Simulation summary

r2SCAN meta-GGA gives an O atom (bonded to 1 In, 1 Ga and 1 Zn; 2.06 Å from the defect) at interstitial H (charge -1; as a hydroxyl; nearest metals Ga at 2.4 Å, Zn at 2.7 Å, In at 2.7 Å, Ga at 2.9 Å and Ga at 3.0 Å) in amorphous InGaZnO4 (remark: such values missed their lab check; a learned potential made the glass; metals trap two of the electrons, and in HSE06 such forms are almost never as stable as charge +1; includes a lasting rearrangement of the glass) a quadrupole coupling C_Q of ¹⁷O of 4.07 MHz and a field-gradient asymmetry η of 0.49.
LAK on r2SCAN geometries predicts that an O atom (bonded to 1 In, 1 Ga and 2 Zn at 1.85 to 2.18 Å) in amorphous phase of In-Ga-Zn-O with 1:2:1 cation stoichiometry (defect-free, melt-quenched sample 4) (remark: such values missed their lab check; a learned potential made the glass) has a quadrupole coupling C_Q of ¹⁷O of -1.71 MHz.
HSE06 on r2SCAN geometries gives an O atom (neighbours Ga at 1.87 Å (which has 4 O), Ga at 1.90 Å (5 O), Ga at 1.93 Å (4 O); 2.35 Å from the defect) at interstitial H (charge -1; as H on metal; nearest metals Ga at 1.7 Å, Ga at 1.8 Å, Ga at 2.3 Å, Ga at 2.8 Å and In at 3.3 Å) in amorphous In-Ga oxide (In:Ga = 1:5) (remark: such values missed their lab check; a learned potential made the glass; usually not the lowest form at this charge) a quadrupole coupling C_Q of ¹⁷O of 5.50 MHz and a field-gradient asymmetry η of 0.49.
r2SCAN meta-GGA predicts that an O atom (bonded to 2 In and 1 Ga; 3.35 Å from the defect) at interstitial H (charge -1; as H on metal; nearest metals Ga at 1.6 Å, Zn at 2.0 Å, In at 2.7 Å, Zn at 3.0 Å and Zn at 3.3 Å) in amorphous In-Ga-Zn oxide (In:Ga:Zn = 4:2:3) (remark: such values missed their lab check; a learned potential made the glass; usually not the lowest form at this charge) has a quadrupole coupling C_Q of ¹⁷O of 4.79 MHz and a field-gradient asymmetry η of 0.23.
LAK on r2SCAN geometries gives an O atom (bonded to 4 In; 3.08 Å from the defect) at an O vacancy (charge 0; the missing O was bonded to 4 In; nearest metals In at 1.6 Å, In at 1.8 Å, In at 2.2 Å, In at 2.5 Å and In at 3.6 Å) in amorphous In₂O₃ (a-In₂O₃) (remark: such values missed their lab check; a learned potential made the glass) a quadrupole coupling C_Q of ¹⁷O of -2.22 MHz.
r2SCAN meta-GGA predicts that an O atom (bonded to 4 In at 2.10 to 2.28 Å) in amorphous phase of In-Ga-Zn-O with 3:1:1 cation stoichiometry (defect-free, melt-quenched sample 2) (remark: such values missed their lab check; a learned potential made the glass) has a quadrupole coupling C_Q of ¹⁷O of 2.77 MHz and a field-gradient asymmetry η of 0.41.
LAK on r2SCAN geometries gives an O atom (bonded to 2 In and 1 Ga; to 3 In and 1 Ga without the defect; 3.77 Å from the defect) at interstitial H (charge -1; as a hydroxyl; nearest metals Ga at 2.4 Å, In at 2.4 Å, Zn at 2.5 Å, Zn at 2.7 Å and In at 3.1 Å) in amorphous In-Ga-Zn oxide (In:Ga:Zn = 2:2:1) (remark: such values missed their lab check; a learned potential made the glass; metals trap two of the electrons, and in HSE06 such forms are almost never as stable as charge +1; includes a lasting rearrangement of the glass) a quadrupole coupling C_Q of ¹⁷O of 4.58 MHz.
HSE06 on r2SCAN geometries gives an O atom (neighbours Ga at 1.86 Å (which has 4 O), Ga at 1.88 Å (4 O), Zn at 1.95 Å (4 O); 2.41 Å from the defect) at an O vacancy holding one H (charge +1; as H on metal; the missing O was bonded to 2 In, 1 Ga and 1 Zn; nearest metals In at 2.1 Å, In at 2.2 Å, Ga at 2.2 Å, Zn at 2.6 Å and Zn at 3.6 Å) in amorphous phase of In-Ga-Zn-O with 1:3:2 cation stoichiometry (remark: such values missed their lab check; a learned potential made the glass) a quadrupole coupling C_Q of ¹⁷O of 5.69 MHz and a field-gradient asymmetry η of 0.28.
LAK on r2SCAN geometries predicts that an O atom (bonded to 4 In; 3.00 Å from the defect) at an O vacancy holding one H (charge +1; as H on metal; the missing O was bonded to 3 In; nearest metals In at 2.1 Å, In at 2.2 Å, In at 2.3 Å, In at 3.5 Å and In at 3.8 Å) in amorphous In-Ga-Zn oxide (In:Ga:Zn = 10:1:1) (remark: such values missed their lab check; a learned potential made the glass) has a quadrupole coupling C_Q of ¹⁷O of 1.72 MHz.
LAK on r2SCAN geometries predicts that an O atom (bonded to 1 In, 1 Ga and 1 Zn; 2.76 Å from the defect) at an O vacancy (charge 0; the missing O was bonded to 1 In and 2 Ga; nearest metals In at 1.5 Å, Ga at 1.7 Å, Ga at 2.8 Å, Zn at 3.2 Å and Zn at 3.3 Å) in amorphous In-Ga-Zn oxide (In:Ga:Zn = 2:1:1) (remark: such values missed their lab check; a learned potential made the glass) has a quadrupole coupling C_Q of ¹⁷O of 4.96 MHz.
r2SCAN meta-GGA gives an O atom (bonded to 2 In and 1 Zn; 3.97 Å from the defect) at interstitial H (charge +1; as a hydroxyl; nearest metals Zn at 2.5 Å, In at 2.7 Å, Ga at 2.8 Å, Ga at 3.0 Å and In at 3.1 Å) in amorphous phase of In-Ga-Zn-O with 3:1:2 cation stoichiometry (remark: such values missed their lab check; a learned potential made the glass; the structure isn't a minimum in HSE06) a quadrupole coupling C_Q of ¹⁷O of 5.64 MHz and a field-gradient asymmetry η of 0.25.
HSE06 on r2SCAN geometries gives an O atom (bonded to 1 In and 2 Ga; 2.75 Å from the defect) at an O vacancy holding one H (charge +1; as H on metal; the missing O was bonded to 2 In and 1 Ga; nearest metals Ga at 1.9 Å, In at 2.2 Å, In at 2.4 Å, Ga at 3.0 Å and Ga at 3.4 Å) in a-InGaO (In:Ga = 1:2) (remark: such values missed their lab check; a learned potential made the glass) a quadrupole coupling C_Q of ¹⁷O of 6.52 MHz.
LAK on r2SCAN geometries gives an O atom (bonded to 3 Ga; 2.39 Å from the defect) at an O vacancy holding one H (charge +1; as H on metal; the missing O was bonded to 4 Ga; nearest metals Ga at 1.8 Å, Ga at 2.1 Å, Ga at 2.2 Å, Ga at 2.3 Å and Ga at 3.4 Å) in amorphous Ga₂O₃ (a-Ga₂O₃) (remark: such values missed their lab check; a learned potential made the glass) a quadrupole coupling C_Q of ¹⁷O of 4.95 MHz.
LAK on r2SCAN geometries predicts that an O atom (neighbours Zn at 1.90 Å (which has 4 O), Zn at 1.94 Å (3 O), Zn at 2.01 Å (4 O), Zn at 2.06 Å (3 O); 2.82 Å from the defect) at an O vacancy (charge 0; the missing O was bonded to 4 Zn; nearest metals Zn at 1.5 Å, Zn at 1.7 Å, Zn at 2.0 Å, Zn at 2.1 Å and Zn at 2.8 Å) in amorphous Ga-Zn oxide (Ga:Zn = 1:5) (remark: such values missed their lab check; a learned potential made the glass; the sign means little, as η is near 1) has a quadrupole coupling C_Q of ¹⁷O of -2.80 MHz and a field-gradient asymmetry η of 0.88.